[r2SCAN on PBEsol geometries] Mo [Im-3m], Mn randomly substituted for Mo, 12.0 per 100 host sites, ferromagnetic initial configuration (remark: from only two cells; this functional tends to overestimate metals' moments): DOS at EF = 0.60 states/(eV atom)
[RPBE//r2SCAN+rVV10] fluorinated bixbyite Y2O3(111), with 3.1 F per nm², ligand transfer F* + Al(CH3)3 → CH3* + AlF(CH3)2, which hands CH3 to a top Y atom (originally bonded to 3 O and 3 F), 1.94 nm² cell (remark: r2SCAN+rVV10 missed its lab check on barriers; a higher saddle may lie on the way; a lower path may exist; the barrier may be largely the molecule's release from another site; the saddle may be that of another motion): transition-state energy relative to the separated reactants = 1.28 eV, Ea,rev (from the adsorbed products) = 1.76 eV
[HSE06 + one-dimensional multiphonon theory] alpha-CaF2, V_F center, total magnetization (μB): 1 for q = 0, 0 for q = -1 (remark: near or past the s-wave limit, so it only shows fast capture; such values missed their lab check badly, and real capture can be far faster): direct nonradiative multiphonon electron capture cross section at T = 300 K, initial charge state 0 = 6.1e-14 cm², direct nonradiative multiphonon electron capture cross section at T = 150 K, initial charge state 0 = 8.5e-14 cm², direct nonradiative multiphonon electron capture cross section at T = 450 K, initial charge state 0 = 5e-14 cm², electron trapping coefficient at 300 K via direct multiphonon emission, trap charge state 0 prior to capture = 9.6e-07 cm³/s, local Arrhenius activation energy of the electron-capture cross-section σn at about 300 K, trap charge 0 before capture = -0.01 eV
[r2SCAN+rVV10 on rescaled r2SCAN geometries] WSi2 [I4/mmm], C_i center, CH4/H2 atmosphere at 1 bar per gas, in the absence of compound formation (remark: not checked against measurements): log₁₀ ceq (dissolved C atoms per host atom, T = 100 °C) = -70.4, log₁₀ ceq (dissolved C atoms per host atom, T = 400 °C) = -36.5, log₁₀ ceq (dissolved C atoms per host atom, T = 800 °C) = -20.5
[PBEsol on HSE06 geometries] zinc-blende GaAs [F-43m], Ga_As-Ga_As pair, charge 0, spin 1, about Cs symmetry, nucleus: As with 4 Ga at 2.44 to 2.46 Å, 4.11 Å from the atom with the most spin, mean of 2 alike (remark: the ground state is unsure; not a gapped ground state in this method): eQV_zz/h at the ⁷⁵As nucleus = 13.6 MHz, spin density integrated over the atom's Voronoi cell = 0.036 electrons
[r2SCAN+rVV10] unpassivated InAs(110) surface, etch step CH2F2(g) → CH2F (on 1 As) + F (on 1 In) (CH2F2 breaking its C-F bond), A_cell = 1.57 nm² (remark: not checked against measurements): energy of adsorption before reaction (negative = favourable) = -0.38 eV, reaction energy ΔEr (product relative to isolated reactants) = -0.73 eV
[PBEsol on HSE06 geometries] beta-Ga2O3, Cl_O-Li_Ga pair, charge +1, spin 1, on the Ga site with 4 O at a mean 1.84 Å and the O site with 3 Ga at a mean 1.91 Å, about Cs symmetry, nucleus: O with 1 Li at 1.84 Å and 2 Ga at 1.89 to 1.99 Å, with the most spin, mean of 2 alike: ¹⁷O A_iso = -16.9 MHz, anisotropic ¹⁷O hyperfine coupling constant b (A∥ = a + 2b) = -46.1 MHz, eQV_zz/h at the ¹⁷O nucleus = -7.57 MHz, spin density integrated over the atom's Voronoi cell = 0.603 electrons
[hybrid DFT (HSE06)] wurtzite AlN, Al_i center, N↑ − N↓ equivalent to 0 μB at q = +3 and 1 μB at q = +2, higher-lying local minimum at q = +2 (remark: one charge is never the lowest (negative U); one vibration describes it poorly; such values missed their lab check): Huang-Rhys parameter for charge state +3, from the relaxed geometry of charge state +2 = 45, effective phonon frequency ħΩ for charge state +3 in the +3/+2 configuration coordinate diagram = 36 meV, effective phonon frequency ħΩ for charge state +2 in the +3/+2 configuration coordinate diagram = 30 meV, photoluminescence linewidth at 0 K for recombination of a valence-band hole with the defect in charge state +2 = 0.47 eV
[PBEsol at r2SCAN's lattice] 4H-SiC [P6_3mc], Cl_C-O_i pair, polytype 4H, total charge Q = +1, local symmetry Cs (remark: the structure may be metastable in r2SCAN; may depend on the cell's size and k-points): average distance between the defect O atom and 2 neighboring Si atoms = 1.660 Å
[r2SCAN+rVV10//rev-vdW-DF2] SiHI2 adsorbed on Ru/Si-terminated CsCl-type RuSi(110) precovered with 6.2 CO per nm², slab cell with a surface area of 0.97 nm² (remark: the same calculation in rev-vdW-DF2 missed its lab check on clean surfaces): formation energy E_f with respect to gaseous HI, SiH4 and H2 = -2.96 eV, adsorption energy relative to that on the clean surface (positive = destabilized) = 0.68 eV
[r2SCAN+rVV10] one Pb atom on suspended single-layer 1H-WSe2 with two adjacent Se2 double vacancies, each an empty column (remark: this method missed its lab check): Eb at the lowest-energy site, relative to the free atom (positive = bound) = 3.49 eV, ΔETS for atom permeation, referenced to the gas-phase atom = -1.22 eV, formation energy at the most stable site, referenced to bulk Pb = -0.38 eV, energy change on moving one Pb atom from the bulk to the transition state for crossing the sheet = 1.88 eV, energy of the lowest-energy site referenced to the adatom on the pristine sheet = -2.56 eV, transition-state energy for passing through the sheet, relative to an adatom on the pristine sheet = -0.29 eV
[DFT (r2SCAN)] V_Si near the Si3N4/Si(001) interface, 3.8 Å into the Si from interface 1, Si coordination 4 (remark: one site in one model; the defect moves or rebonds away from this site; includes a wider rearrangement of the stack; the carrier is trapped on other atoms nearby; its rebonding leaves an atom further out short of a bond; not converged with the cell's size; the same calculation in HSE06 missed its lab check): effective electron correlation energy, U_eff, of the defect in charge state 0 = 0.44 eV, effective electron correlation energy, U_eff, of the defect in charge state -1 = 0.37 eV